Simulation summary

monoclinic Zn6CuRuCaSr in Cm, #8 was studied in DFT-HSE06 (remark: doubtful: it includes the strain energy of another functional's geometry), where its Sr2RuCuZn6–Ca2RuCuZn6 mixing energy (C2/m endmembers as reference) equals 2.676 meV per atom.